Computed values

We ran r2SCAN on an O atom (bonded to 3 In; 3.64 Å from the defect) at an O vacancy (charge 0; the missing O was bonded to 1 In, 1 Ga and 2 Zn; nearest metals Ga at 1.5 Å, In at 1.9 Å, Zn at 2.4 Å, Zn at 2.5 Å and Zn at 3.6 Å) in underdense amorphous InGaZnO$_{4}$ of density 5.24 g/cm³ (remark: not checked against measurements; a learned potential made the glass; with the core hole its sign may differ) and found that its O 1s binding energy shift without final-state effects, relative to the O average in the defect-free film is 0.02 eV and its initial-state ΔBE(O 1s) vs. the same atom without the defect is -0.20 eV.

When an O atom (bonded to 2 In and 1 Ga; 3.44 Å from the defect) at interstitial H (charge +1; as a hydroxyl; nearest metals Ga at 2.4 Å, In at 2.4 Å, Ga at 2.6 Å, Ga at 2.6 Å and In at 2.8 Å) in amorphous In-Ga oxide (In:Ga = 2:1) is calculated with r2SCAN (remark: not checked against measurements; a learned potential made the glass; includes a lasting rearrangement of the glass; without the cell's charged background, about 0.2 eV higher per unit of positive charge; with the core hole its sign may differ), the O 1s binding energy shift without final-state effects, relative to the O average in the defect-free film is -0.09 eV and the initial-state ΔBE(O 1s) vs. the same atom without the defect is 0.16 eV.

When an O atom (bonded to 4 In; 3.01 Å from the defect) at an O vacancy holding one H (charge -1; as H on metal; the missing O was bonded to 3 In; nearest metals In at 1.4 Å, In at 1.9 Å, In at 2.3 Å, In at 3.1 Å and In at 3.8 Å) in amorphous In$_{2}$O$_{3}$ is calculated with r2SCAN (remark: not checked against measurements; a learned potential made the glass; metals trap two of the electrons, and in HSE06 such forms are almost never as stable as charge +1; without the cell's charged background, about 0.2 eV higher per unit of positive charge; with the core hole its sign may differ), the O 1s binding energy shift without final-state effects, relative to the O average in the defect-free film is -0.35 eV and the initial-state ΔBE(O 1s) vs. the same atom without the defect is 0.01 eV.

We ran r2SCAN on an O atom (bonded to 2 In and 2 Zn; 3.21 Å from the defect) at an O vacancy (charge 0; the missing O was bonded to 2 In, 1 Ga and 1 Zn; nearest metals In at 1.7 Å, Zn at 1.9 Å, In at 2.5 Å, Ga at 2.6 Å and Zn at 3.5 Å) in amorphous indium gallium zinc oxide with an atomic ratio of In:Ga:Zn = 4:2:3 (remark: not checked against measurements; a learned potential made the glass; it may ionize in a larger cell; with the core hole its sign may differ) and found that its O 1s binding energy shift without final-state effects, relative to the O average in the defect-free film is 0.07 eV and its initial-state ΔBE(O 1s) vs. the same atom without the defect is -0.04 eV.

We ran r2SCAN on an O atom (bonded to 1 In and 3 Zn; 2.78 Å from the defect) at an O vacancy holding one H (charge -1; as H on metal; the missing O was bonded to 3 In and 1 Zn; nearest metals In at 1.7 Å, In at 2.3 Å, In at 2.5 Å, In at 2.5 Å and Zn at 3.5 Å) in indium zinc oxide (amorphous, 1 In per 1 Zn) (remark: not checked against measurements; a learned potential made the glass; it may ionize in a larger cell; metals trap two of the electrons, and in HSE06 such forms are almost never as stable as charge +1; without the cell's charged background, about 0.2 eV higher per unit of positive charge; with the core hole its sign may differ) and found that its O 1s binding energy shift without final-state effects, relative to the O average in the defect-free film is -0.51 eV and its initial-state ΔBE(O 1s) vs. the same atom without the defect is -0.30 eV.

When an O atom (bonded to 2 In and 1 Ga; 3.45 Å from the defect) at interstitial H (charge +1; as a hydroxyl; nearest metals Zn at 2.3 Å, Zn at 2.5 Å, Zn at 2.5 Å, In at 2.6 Å and Ga at 2.7 Å) in amorphous indium gallium zinc oxide with an atomic ratio of In:Ga:Zn = 1:1:4 is calculated with r2SCAN (remark: not checked against measurements; a learned potential made the glass; without the cell's charged background, about 0.2 eV higher per unit of positive charge; with the core hole its sign may differ), the O 1s binding energy shift without final-state effects, relative to the O average in the defect-free film is -0.30 eV and the initial-state ΔBE(O 1s) vs. the same atom without the defect is 0.04 eV.

We ran r2SCAN on an O atom (bonded to 2 In, 1 Ga and 1 Zn; 2.63 Å from the defect) at an O vacancy (charge 0; the missing O was bonded to 2 In and 2 Zn; nearest metals Zn at 1.6 Å, Zn at 1.9 Å, In at 2.1 Å, In at 2.5 Å and Ga at 3.4 Å) in amorphous indium gallium zinc oxide with an atomic ratio of In:Ga:Zn = 2:1:1 (remark: not checked against measurements; a learned potential made the glass; with the core hole its sign may differ) and found that its O 1s binding energy shift without final-state effects, relative to the O average in the defect-free film is 0.44 eV and its initial-state ΔBE(O 1s) vs. the same atom without the defect is 0.18 eV.

When an O atom (bonded to 2 In and 2 Zn; 3.55 Å from the defect) at an O vacancy holding one H (charge +1; as H on metal; the missing O was bonded to 3 In and 1 Ga; nearest metals Ga at 1.8 Å, In at 2.4 Å, In at 2.5 Å, In at 2.5 Å and Ga at 3.6 Å) in amorphous indium gallium zinc oxide with an atomic ratio of In:Ga:Zn = 2:1:2 is calculated with r2SCAN (remark: not checked against measurements; a learned potential made the glass; without the cell's charged background, about 0.2 eV higher per unit of positive charge; with the core hole its sign may differ), the O 1s binding energy shift without final-state effects, relative to the O average in the defect-free film is 0.29 eV and the initial-state ΔBE(O 1s) vs. the same atom without the defect is 0.16 eV.

When an O atom (bonded to 1 In and 2 Ga; 2.62 Å from the defect) at an O vacancy (charge 0; the missing O was bonded to 1 In and 2 Ga; nearest metals Ga at 1.6 Å, Ga at 1.7 Å, In at 2.2 Å, In at 3.3 Å and Ga at 3.5 Å) in indium gallium oxide (amorphous, 1 In per 2 Ga) is calculated with r2SCAN (remark: not checked against measurements; a learned potential made the glass; with the core hole its sign may differ), the O 1s binding energy shift without final-state effects, relative to the O average in the defect-free film is -0.20 eV and the initial-state ΔBE(O 1s) vs. the same atom without the defect is 0.01 eV.

When an O atom (bonded to 2 Ga and 1 Zn; 2.87 Å from the defect) at interstitial H (charge +1; as a hydroxyl; nearest metals Ga at 2.5 Å, Zn at 2.6 Å, Zn at 2.6 Å, Zn at 2.7 Å and Zn at 2.7 Å) in amorphous indium gallium zinc oxide with an atomic ratio of In:Ga:Zn = 1:3:2 is calculated with r2SCAN (remark: not checked against measurements; a learned potential made the glass; without the cell's charged background, about 0.2 eV higher per unit of positive charge; with the core hole its sign may differ), the O 1s binding energy shift without final-state effects, relative to the O average in the defect-free film is 0.07 eV and the initial-state ΔBE(O 1s) vs. the same atom without the defect is 0.02 eV.

We ran r2SCAN on an O atom (bonded to 3 In and 1 Zn; 3.14 Å from the defect) at interstitial H (charge -1; as a hydroxyl; nearest metals Zn at 2.4 Å, Ga at 2.5 Å, In at 2.5 Å, In at 3.0 Å and Ga at 3.2 Å) in amorphous indium gallium zinc oxide with an atomic ratio of In:Ga:Zn = 2:2:1 (remark: not checked against measurements; a learned potential made the glass; it may ionize in a larger cell; metals trap two of the electrons, and in HSE06 such forms are almost never as stable as charge +1; without the cell's charged background, about 0.2 eV higher per unit of positive charge; with the core hole its sign may differ) and found that its O 1s binding energy shift without final-state effects, relative to the O average in the defect-free film is -0.57 eV and its initial-state ΔBE(O 1s) vs. the same atom without the defect is 0.04 eV.